DFT results

We ran r2SCAN on an H atom (neighbours Ga at 1.57 Å (which has 3 O); nearest O at 2.75 and 2.81 Å) at an O vacancy holding one H (charge 0; as H on metal; the missing O was bonded to 2 Ga and 2 Zn; nearest metals Ga at 1.7 Å, Zn at 2.5 Å, Ga at 2.9 Å, In at 3.3 Å and Zn at 3.5 Å) in InGaZnO₄ in a low-density amorphous state at 5.24 g/cm³ (remark: not checked against measurements; a learned potential made the glass; this form is never the stable one in HSE06) and found that its isotropic ¹H hyperfine coupling is 17 MHz, its principal ¹H hyperfine value (smallest in size) is 14.4 MHz, its principal ¹H hyperfine value (middle in size) is 14.6 MHz and its principal ¹H hyperfine value (largest in size) is 22.2 MHz.